Compound; Space group; Theory; Result
AsEu2I; R-3m; r2SCAN+rVV10; "nearest neighbours (Eu–As) 3.00 Å; nearest neighbours (Eu–I) 3.40 Å"
Ca3V2Si3O12; P-1; r2SCAN+U; "nearest neighbours (Si–O) 1.64 Å; nearest neighbours (V–O) 2.01 Å; nearest neighbours (Ca–O) 2.35 Å"
Mo4Nb4W3; C2/m; r²SCAN; "nearest neighbours (W–Mo) 2.74 Å; nearest neighbours (Nb–Mo) 2.76 Å; nearest neighbours (W–W) 2.78 Å"
Ca2MgSi2; C2/m; r²SCAN; "nearest neighbours (Si–Si) 2.44 Å; nearest neighbours (Mg–Si) 2.73 Å; nearest neighbours (Ca–Si) 3.05 Å"
Zr3Zn3Ga; Imm2; r²SCAN; "nearest neighbours (Zn–Ga) 2.46 Å; nearest neighbours (Zn–Zn) 2.47 Å; nearest neighbours (Zr–Zn) 2.87 Å; nearest neighbours (Zr–Ga) 2.93 Å"
Rb2LaAcSe4; P2/m; r2SCAN+rVV10; "nearest neighbours (La–Se) 3.04 Å; nearest neighbours (Ac–Se) 3.11 Å; nearest neighbours (Rb–Se) 3.45 Å"
KN2; C2/m; r²SCAN; "nearest neighbours (N–N) 1.17 Å; nearest neighbours (K–N) 2.73 Å"
Cu3Ga8Lu3; Immm; r²SCAN; "nearest neighbours (Cu–Ga) 2.50 Å; nearest neighbours (Lu–Cu) 2.94 Å; nearest neighbours (Lu–Ga) 2.96 Å"
F6SrW; R-3; r2SCAN+U; "nearest neighbours (W–F) 1.98 Å; nearest neighbours (Sr–F) 2.42 Å"
Bi2Mg2Pd3; R3m; r²SCAN; "nearest neighbours (Mg–Pd) 2.78 Å; nearest neighbours (Pd–Bi) 2.79 Å"
Ir5MgW4; P4/mmm; r²SCAN; "nearest neighbours (W–Ir) 2.67 Å; nearest neighbours (Mg–Ir) 2.76 Å"
Ga3Ni2Y; Cmcm; r²SCAN; "nearest neighbours (Ni–Ga) 2.35 Å; nearest neighbours (Y–Ga) 3.03 Å"
K3Np2S6Y; C2/m; r2SCAN+rVV10; "nearest neighbours (Y–S) 2.77 Å; nearest neighbours (Np–S) 2.82 Å; nearest neighbours (K–S) 3.17 Å"
SSb2Y3; P-3m1; r2SCAN+rVV10; "nearest neighbours (Y–S) 2.87 Å; nearest neighbours (Y–Sb) 3.03 Å"
GaO4P; I-4; r²SCAN; "nearest neighbours (P–O) 1.53 Å; nearest neighbours (Ga–O) 1.82 Å"
Re3Si5Sm2; P4/mnc; r²SCAN; "nearest neighbours (Re–Si) 2.46 Å; nearest neighbours (Sm–Si) 2.87 Å"